Simulation summary

Compound, System, Theory, Remark, Minimum energy thermochemically required for the reaction at 0 K [eV]
the gas-phase dissociative ionization e⁻ + Sn(NMe2)4 → Sn(NMe2)3 + NMe2⁺ (rearranged) + 2 e⁻, -, r2SCAN-D4//ωB97X-D3(BJ), not checked against measurements, 7.86
the gas-phase dissociative ionization e⁻ + PtCpMe3 → PtCpMe2 + CH3⁺ + 2 e⁻, -, r2SCAN-D4//ωB97X-D3(BJ), not checked against measurements, 12.21
gas-phase dissociative electron attachment e⁻ + BMe2(SiMe3) → BMe(SiMe3)⁻ + CH3, -, PBE0-D3(BJ)//ωB97X-D3(BJ), not checked against measurements, 3.68
gas-phase dissociative ionization e⁻ + Pt(C2Me2)(CO)2 → Pt(CO)2 + MeC≡CMe⁺ + 2 e⁻, C2Me2: 2-butyne, PBE0-D3(BJ)//ωB97X-D3(BJ), not checked against measurements, 10.51
gas-phase dissociative ionization e⁻ + SeH(hmds) → Se(hmds) + H⁺ + 2 e⁻, hmds: bis(trimethylsilyl)amido, ωB97M-V//ωB97X-D3(BJ), not checked against measurements, 16.25
gas-phase ion-pair formation e⁻ + HfCl4(NCMe) → HfCl4⁻ + MeCN⁺ + e⁻, NCMe: acetonitrile, CCSD(T)//ωB97X-D3(BJ), not checked against measurements, 11.74
gas-phase dissociative ionization e⁻ + SiF2(OtBu) → SiF2⁺ + OtBu + 2 e⁻, -, CCSD(T)//ωB97X-D3(BJ), not checked against measurements, 13.75
gas-phase dissociative electron attachment e⁻ + Ge(dmae)2 → Ge(dmae) + dmae⁻, dmae: 2-dimethylaminoethoxo, PBE0-D3(BJ)//ωB97X-D3(BJ), not checked against measurements, 2.27
PH(NiPr2) + H⁻ channel of DEA to gaseous PH2(NiPr2), -, ωB97M-V//ωB97X-D3(BJ), not checked against measurements, 2.32
gas-phase dissociative electron attachment e⁻ + BH(iPr)2 → BH(iPr)⁻ + iPr, -, r2SCAN-D4//ωB97X-D3(BJ), not checked against measurements; a ground state's spin is unsure, 3.61
gas-phase dissociative ionization e⁻ + SiF(NMe2) → SiF + NMe2⁺ (rearranged) + 2 e⁻, -, PBE0-D3(BJ)//ωB97X-D3(BJ), not checked against measurements, 9.92
gas-phase DEA reaction Si2Br6 + e⁻ → SiBr3SiBr2⁻ + Br, parent molecule: hexabromodisilane, CCSD(T)//ωB97X-D3(BJ), not checked against measurements, 0.42
the gas-phase dissociative electron attachment e⁻ + ZnEt2(AsH3) → ZnEt(AsH3) + C2H5⁻, -, CCSD(T)//ωB97X-D3(BJ), not checked against measurements, 3.19
the gas-phase dissociative ionization e⁻ + Co(MeCp)H → Co(MeCp)⁺ + H + 2 e⁻, -, CCSD(T)//ωB97X-D3(BJ), not checked against measurements, 9.63
the gas-phase dissociative ionization e⁻ + CuCl(NMe3) → CuCl + NMe3⁺ + 2 e⁻, -, CCSD(T)//ωB97X-D3(BJ), not checked against measurements, 10.02
gas-phase ion-pair formation e⁻ + P(NH2)(OtBu)2 → P(NH2)(OtBu)⁺ + OtBu⁻ + e⁻, -, PBE0-D3(BJ)//ωB97X-D3(BJ), not checked against measurements, 7.94
LaCl(NiPr2) + Cl⁻ channel of DEA to gaseous LaCl2(NiPr2), -, r2SCAN-D4//ωB97X-D3(BJ), not checked against measurements, 1.71
ion-pair production in the gas phase (e + NbF3Cl2 → NbF2Cl2⁺ + F⁻ + e), -, CCSD(T)//ωB97X-D3(BJ), not checked against measurements, 9.57
gas-phase dissociative ionization e⁻ + CoEt(CO)4 → Co(CO)4⁺ + C2H5 + 2 e⁻, -, PBE0-D3(BJ)//ωB97X-D3(BJ), not checked against measurements; the double hybrid and the other functionals disagree; a ground state's spin is unsure, 8.82
Cl⁺ fragment ion production via e⁻ + MoO2Cl2(OH2) → MoO2Cl(OH2) + Cl⁺ + 2e⁻ in the gas phase, -, CCSD(T)//ωB97X-D3(BJ), not checked against measurements; some of this molecule's thresholds have a large triples correction, 16.51
gas-phase dissociative ionization e⁻ + Ti(NMe2)3(SMe) → Ti(NMe2)2(SMe)⁺ (rearranged) + NMe2 + 2 e⁻, -, PBE0-D3(BJ)//ωB97X-D3(BJ), not checked against measurements, 9.34
gas-phase dissociative electron attachment e⁻ + Hf(NHMe)(NMe2)3 → Hf(NMe2)3⁻ + NHMe, -, ωB97M-V//ωB97X-D3(BJ), not checked against measurements, 4.25
the gas-phase dissociative electron attachment e⁻ + Zr(tBu)(OMe)3 → Zr(tBu)(OMe)2⁻ + OCH3, -, PBE0-D3(BJ)//ωB97X-D3(BJ), not checked against measurements, 4.70
gas-phase dissociative attachment (e + Mn(SiH3)(CO)5 → SiH3 + Mn(CO)5⁻), -, PBE0-D3(BJ)//ωB97X-D3(BJ), not checked against measurements; the double hybrid and the other functionals disagree, 0.02
the gas-phase dissociative ionization e⁻ + TeCl(NEt2) → Te(NEt2) + Cl⁺ + 2 e⁻, -, B2GP-PLYP-D3(BJ)//ωB97X-D3(BJ), not checked against measurements, 15.55
gas-phase dissociative electron attachment e⁻ + Ru(NH2)(hfac)(CO)2 → Ru(NH2)(CO)2 + hfac⁻, hfac: hexafluoroacetylacetonato, B2GP-PLYP-D3(BJ)//ωB97X-D3(BJ), not checked against measurements, -0.32
the gas-phase ion-pair formation e⁻ + YCl2(NiPr2) → YCl2⁻ + NiPr2⁺ (rearranged) + e⁻, -, B2GP-PLYP-D3(BJ)//ωB97X-D3(BJ), not checked against measurements, 7.05
H⁺ fragment ion production via e⁻ + AsH2(NiPr2) → AsH(NiPr2) + H⁺ + 2e⁻ in the gas phase, -, r2SCAN-D4//ωB97X-D3(BJ), not checked against measurements, 16.24
the gas-phase dissociative electron attachment e⁻ + Ga(OH)(Me-amd)2 → Ga(OH)(Me-amd) + Me-amd⁻, "Me-amd: N,N'-dimethylacetamidinato", ωB97M-V//ωB97X-D3(BJ), not checked against measurements, 2.02
gas-phase dissociative ionization e⁻ + SiH(NMe2)3 → SiH(NMe2)2 + NMe2⁺ (rearranged) + 2 e⁻, -, ωB97M-V//ωB97X-D3(BJ), not checked against measurements, 9.96
the gas-phase ion-pair formation e⁻ + W(O)Et4 → WEt4⁺ (rearranged) + O⁻ + e⁻, -, B2GP-PLYP-D3(BJ)//ωB97X-D3(BJ), not checked against measurements, 11.37
the gas-phase dissociative electron attachment e⁻ + Y(OH)(OiPr)2 → Y(OiPr)2 + OH⁻, -, B2GP-PLYP-D3(BJ)//ωB97X-D3(BJ), not checked against measurements, 3.48